Simulation summary

| Compound | Symmetry | System | Functional | Remark | Result |
|---|---|---|---|---|---|
| reaction Ru(C6H6)(tmm)* → Ru(cyclo[CCHCHCHCHCH])(tmm)* + H* on Ru(0001) precovered with 7.5 NH per nm² | - | 1.59 nm² cell, tmm: trimethylenemethane | harmonic transition-state theory on optB88-vdW//rev-vdW-DF2 | the same calculation in rev-vdW-DF2 missed its lab check on clean surfaces' barriers; the layer has a lower arrangement that the search missed; the barrier may be too high, as the path starts above the reactants' lowest state; any barrier to entering the layer is left out; may be too fast, as any rise to the separated fragments isn't counted | log10 of the unblocked reaction probability per gas-surface encounter at 300 °C (no blocking by the layer) -1.3 |
| amorphous In-Ga mixed oxide with a molar In-to-Ga ratio of 1:1 | - | In atom (bonded to 6 O at 2.10 to 2.27 Å), defect-free, quenched sample 6 | r2SCAN meta-GGA | such values missed their lab check, which had only other elements; a learned potential made the glass | quadrupole coupling constant C_Q of ¹¹⁵In 153 MHz; η (EFG) 0.12 |
| HfZrO4 (hafnium zirconate) | Pc | hafnium-site cobalt (CoHf), polar orthorhombic phase, Hf and Zr in alternate (001) planes, charge -2, spin 3/2, about C1 symmetry, nucleus: O with 2 Zr at 2.11 to 2.21 Å, 1 Co at 2.14 Å and 1 Hf at 2.19 Å, 2.14 Å from the atom with the most spin | PBEsol on HSE06 geometries | - | isotropic ¹⁷O hyperfine constant A_iso -11.6 MHz; ¹⁷O anisotropic HFCC A_aniso (A∥ = A_iso + 2A_aniso) -2.78 MHz; quadrupolar coupling constant χ of oxygen-17 -0.74 MHz; spin-up minus spin-down electron count in the atom's Voronoi cell 0.046 electrons |
| c-elemental silicon | - | gold–bismuth complex (AuSi–BiSi), in its lowest form at each charge | DD-r2SCAN | the spin is unsure | trap level Et − Ev (0/1-) 0.69 eV; linear pressure coefficient of ε(0/-1) − E_VBM 4 meV/GPa; linear pressure coefficient of E_CBM − ε(0/-1) -21 meV/GPa |
| amorphous Y2Si2O7 | - | one H2 molecule | transition-state theory on rev-vdW-DF2 on r2SCAN+rVV10 geometries | not checked against measurements; a learned potential made the glass; uncertain by an order of magnitude or more; a real film may be far more permeable; in some cells a lower path may be missing | lg P at 25 °C (permeability P in mol/(m·s·Pa), dilute permeant, median over 5 cells) -40.1; lg P at 200 °C (permeability P in mol/(m·s·Pa), dilute permeant, median over 5 cells) -30.3; lg P at 400 °C (permeability P in mol/(m·s·Pa), dilute permeant, median over 5 cells) -25.3; lg P at 900 °C (permeability P in mol/(m·s·Pa), dilute permeant, median over 5 cells) -20.2 |
| the reaction cyclo[CH(Si)CHCHCHCH]* → (Cp)* + Si* on Si-terminated HfSi(210) (axes b < c < a) | - | - | harmonic transition-state theory on optB88-vdW//rev-vdW-DF2 | the same calculation in rev-vdW-DF2 missed its lab check on barriers; the barrier may be too low, as DFT didn't follow the whole path | lg(k_fwd/s⁻¹) at 200 °C 10.6; lg(k_fwd/s⁻¹) at 300 °C 11.0; lg(k_fwd/s⁻¹) at 400 °C 11.4; log10 of the reverse rate constant in s⁻¹ at 300 °C, per site at unit coverages 3.4 |
| the reactant complex of the gas-phase protolysis MoCl5 + PH3 → Mo(PH2)Cl4 + HCl | - | doublet | PBE0-D3(BJ)//ωB97X-D3(BJ) | not checked against measurements | ΔH_298 with respect to the isolated reactants -70.1 kJ/mol |
| a-In–Ga–Zn–O with cation ratio In:Ga:Zn = 1:4:1 | - | O atom (bonded to 2 Ga and 2 Zn; 3.16 Å from the defect) at an O vacancy holding one H (charge -1; as H on metal; the missing O was bonded to 2 Ga and 1 Zn; nearest metals Zn at 1.6 Å, Ga at 1.7 Å, Ga at 1.9 Å, Ga at 3.2 Å and Ga at 3.2 Å) | r2SCAN meta-GGA | such values missed their lab check; a learned potential made the glass; metals trap two of the electrons, and in HSE06 such forms are almost never as stable as charge +1 | C_Q (e²qQ/h) of ¹⁷O -2.94 MHz; η (EFG) 0.51 |
| adsorbate-free MgO(100) | - | ligand transfer O* + PCl3 → O-PCl2* + Cl*, which hands Cl to a top Mg atom (originally bonded to 5 O), 1.41 nm² cell | HSE06-D3(BJ)//r2SCAN+rVV10 | not checked against measurements | adsorption energy E_ads prior to reaction, with negative values for exothermic adsorption -1.89 eV; ΔE from the separated reactants to the product -1.44 eV |
| amorphous Si4O5N2 | - | reaction Si-O + HBr → Si-Br + H-O of one molecule with one Si-O bond, at one 1.64 Å bond picked as typical, with the attacked Si bonded to 3 O and 1 N, and the leaving O to 2 Si at an angle of 117° to the bond, in the product | r2SCAN+rVV10 | a learned potential made the glass | Bader charge on the attacked Si atom 3.10 e; net Bader charge on the departing O -1.50 e; AIM charge on the bromine atom from the reactant molecule -0.67 e; Bader charge on the transferred H atom 0.66 e |
| the reaction Si2H6* → 2 SiH3* on Si-terminated tetragonal MoSi2(112) precovered with 3.6 (Cp) per nm² | - | 1.65 nm² cell | rev-vdW-DF2 | this method missed its lab check on clean surfaces' barriers; the layer rearranges into a higher form than its reference, and a lower one may exist; the barrier may be too high, as the path starts above the reactants' lowest state; the search may have missed a lower arrangement of the layer | reverse reaction barrier with respect to separately adsorbed products 1.86 eV |
| amorphous InGaZnO4 | - | one Kr atom, at one cell's lowest site, centred 1.67 Å from the nearest atom of the undisturbed glass, closest contact Kr to O 2.75 Å, at rest | r2SCAN+rVV10 | a learned potential made the glass; bonds of the glass change; the energy may include a settling of the glass | krypton partial charge from Bader analysis 0.01 e; largest single-atom displacement of the glass network 1.91 angstrom; glass deformation energy E_def 0.52 eV |
| amorphous In-Zn oxide (In:Zn = 5:1) | - | O atom (bonded to 3 In and 1 Zn; 3.11 Å from the defect) at an O vacancy (charge 0; the missing O was bonded to 3 In; nearest metals In at 1.6 Å, In at 1.9 Å, In at 2.1 Å, In at 3.6 Å and In at 3.6 Å) | r2SCAN meta-GGA | not checked against measurements; a learned potential made the glass; with the core hole its sign may differ | initial-state O 1s core-level binding energy shift relative to the O average in the defect-free film 0.30 eV; initial-state O 1s core-level binding energy shift relative to the same atom in the defect-free structure 0.18 eV |
| dissociation of adsorbed (CH3)3CNH2 to adsorbed CH3C(CH2)(CH3)NH2 and H on Mo(110) with 2.3 preadsorbed acetylacetonate ligands per nm² | - | 1.75 nm² cell, acac: acetylacetonate | harmonic transition-state theory on RPBE//rev-vdW-DF2 | the layer has a lower arrangement that the search missed; any barrier to entering the layer is left out; may be too fast, as any rise to the separated fragments isn't counted | log10 of the unblocked reaction probability per gas-surface encounter at 300 °C (no blocking by the layer) -19.9 |
| gaseous NbO(NH2)2 | - | name: diamidooxoniobium | binary-encounter-Bethe (BEB) theory on G0W0 levels//ωB97X-D3(BJ) | not checked against measurements | peak electron-impact total ionization cross section (TICS) 12.6 Å²; electron energy at the ionization cross section maximum 77 eV |
| β-gallia | - | oxygen-site tellurium (TeO), charge +2, on the O site with 3 Ga at 1.84 to 1.94 Å, atom: Ga with 5 O at 1.91 to 2.15 Å and 1 Te at 2.53 Å, 2.5 Å from the defect | r2SCAN meta-GGA | - | ground-state Bader charge of Ga 1.81 e; Δq_Bader(Ga) relative to the pristine bulk -0.19 e |